DFT results

Calculations on tricarbonyl(trimethylenemethane)ruthenium adsorbed on a full inhibitor layer of acetylacetone (enol) (bound by Hacac + OH* → C5H7O2* + H2O; 2.5 per nm²), less one molecule per cell, on model ruthenium native oxide, disordered RuO2 on Ru(0001), OH density 3.8 per nm² (in-plane cell area 1.57 nm²) with rev-vdW-DF2//r²SCAN+rVV10 (remark: not checked against measurements; its electronic state is in doubt; one patch of a glass that a learned potential made) yield an adsorption energy of the intact molecule, negative when bound of -0.79 eV.
With r²SCAN+rVV10, we obtain for H2O adsorbed on a full inhibitor layer of (dimethylamino)dimethyl(octyl)silane (bound by SiMe2(nOct)(NMe2) → SiC11H26N* + CH3*; 1.3 per nm²) on bare W(110) surface (in-plane cell area 1.48 nm²) (remark: this method missed its lab check on layers' densities and losses) an adsorption energy of the intact molecule, negative when bound of -0.31 eV.
Calculations on H2 adsorbed on a full inhibitor layer of trimethoxy(propyl)silane (bound by Si(nPr)(OMe)3 → SiC5H13O2* + CH2O* + ½ H2; 2.0 per nm²) on bare Mo(110) surface (in-plane cell area 1.54 nm²) with RPBE//r²SCAN+rVV10 (remark: r2SCAN+rVV10 missed its lab check on layers' densities and losses) yield an adsorption energy of the intact molecule, negative when bound of 0.03 eV.
Calculations on Mo(CO)6 adsorbed on a full inhibitor layer of pyridine (bound by pyridine → C5H4N* + ½ H2; 4.5 per nm²) on bare TiN(100) surface (in-plane cell area 1.78 nm²) with optB88-vdW//r²SCAN+rVV10 (remark: not checked against measurements; its electronic state is in doubt) yield an adsorption energy of the intact molecule, negative when bound of -0.59 eV.
Calculations on tricarbonyl(trimethylenemethane)ruthenium adsorbed on a full inhibitor layer of aniline (bound by aniline → C6H6N* + H*; 1.7 per nm²) on bare a-HfO2 (in-plane cell area 1.19 nm²) with ωB97M-V//r²SCAN+rVV10 (remark: not checked against measurements; one patch of a glass that a learned potential made) yield an adsorption energy of the intact molecule, negative when bound of -0.83 eV.
Calculations on tetrakis(dimethylamido)zirconium adsorbed on a full inhibitor layer of aniline (bound by aniline + OH* → C6H6N* + H2O; 2.3 per nm²) on m-ZrO2(-111) hydroxylated with 4.5 bridging OH nm⁻² (in-plane cell area 1.33 nm²) with ωB97M-V//r²SCAN+rVV10 (remark: not checked against measurements) yield an adsorption energy of the intact molecule, negative when bound of -1.09 eV.
With r²SCAN+rVV10, we obtain for H2O adsorbed on a full inhibitor layer of isopropanol (bound by iPrOH → C3H7O* + ½ H2; 3.8 per nm²) on bare Ru(0001) surface (in-plane cell area 1.57 nm²) (remark: this method missed its lab check on layers' densities and losses; includes a rearrangement of the surface) an adsorption energy of the intact molecule, negative when bound of -0.61 eV.
With rev-vdW-DF2//r²SCAN+rVV10, we obtain for bis(ethylcyclopentadienyl)ruthenium adsorbed on a full inhibitor layer of thiophene (bound by thiophene → C4H3S* + ½ H2; 4.7 per nm²), less one molecule per cell, on bare Cu(111) surface (in-plane cell area 1.48 nm²) (remark: not checked against measurements) an adsorption energy of the intact molecule, negative when bound of -0.82 eV.